fluorinated monoclinic HfO2(-111), with 18.3 F per nm², then modified (O replaced by 2 F: 2.3 per nm²), recoil ejection of HfF4 from the surface, HfF₄ with its shared ligands kicked outward normal to the surface, its Hf bonded to 3 surface F atoms and its F atoms making 2 bonds to surface Hf, Hf 1.52 Å under the uppermost atom, 1.31 nm², 0 K
functional: DFT-r2SCAN
mean length of its Hf-F bonds to the surface (before the kick): 2.21 Å
mean length of its F-Hf bonds to the surface (before the kick): 2.06 Å
mean Hf-F bond length within the group (before the kick): 2.01 Å
total Bader charge of the group (before the kick): 0.06 e
Bader charge of the kicked Hf (before the kick): 2.77 e
mean Bader charge of the F bonded to it (before the kick): -0.75 e